Simulation summary

Calculations on CaMg₅P₄ (space group #164) (+1.6% biaxial strain in the (0001) plane) with DFT-r2SCAN yield a volume of 21.0 Å³ per atom.
With DFT-HSE06, we obtain for Ca₂FeO₃ (space group #164) a lattice constant a of 3.301 Å, a lattice constant c of 7.859 Å, a density of 4.121 g/cm³ and a mean distance to the nearest neighbour of 2.290 Å.
With DFT-HSE06, we obtain for In₂Al₂SbAs₃ (space group #115) (+1.5% uniaxial strain along [001], other dimensions held) a lowest optical phonon at the zone centre (negative if imaginary) of 42.80 cm⁻¹.
Calculations on ordered Al₀.₅In₀.₅N (space group #115) (+2% uniaxial strain along [100]) with DFT-PBEsol (remark: doubtful) yield a static permittivity of 11.1.
Calculations on Al₈PAs₃Sb₄ (space group #160) with DFT-PBEsol yield a volume of 25.6 Å³ per atom.
Calculations on RhPtZnGa (space group #47) with DFT-r2SCAN yield an energy of formation of -0.65 eV per atom.
With HSE03, we obtain for Ti2CuAg3 (space group P-6m2) (+0.75% biaxial strain in the (11-20) plane) a volume of 16.4 Å³ per atom.
With DFT-PBEsol, we obtain for Cs₂Pb₂BrCl₅ (space group #8) a mean electron mass of 0.72 electron masses.
Calculations on Hg4SSe2Te (space group R3m) with Stillinger-Weber (force field) yield a shear modulus (Hill average) of 17.25 GPa, a Young's modulus (Hill average) of 46.50 GPa, an elastic constant C11 of 73.59 GPa, an elastic constant C12 of 39.02 GPa, an elastic constant C13 of 37.74 GPa and an elastic constant C33 of 82.33 GPa.
Calculations on FeSi2 (space group Fm-3m) with DFT (LDA) yield a density of states within about 0.2 eV of the Fermi level of 0.844 states/eV per atom and a mean Fermi velocity of 4.189 10⁵ m/s.
With DFT-r2SCAN, we obtain for Cs5AgCl4 (space group I4/mmm) (+1.6% uniaxial strain along [001]) a lowest optical phonon at the zone centre (negative if imaginary) of 15.71 cm⁻¹.
Calculations on Ba₂Sr₂SSe₃ (space group #47) with rMS-RPBEl (remark: doubtful) yield a mean electron mass of 0.43 electron masses.
Calculations on MgGaAlSeS₂Te (space group #1) with rVV10 yield a calculated smallest direct gap of 1.769 eV.
With DFT-HSE06, we obtain for LuAlTa₂O₈ (space group #10) (on the lattice of ScAlTa2O8) a calculated band gap of 3.99 eV.
Calculations on SrCu₂O₃ (space group #65) (at 5 GPa) with SevenNet-l3i5 (machine-learned potential) yield a volume of 12.8 Å³ per atom.
Calculations on AuGaTe₂ (space group #122) with vdW-DF2 yield an energy of formation of -0.24 eV per atom.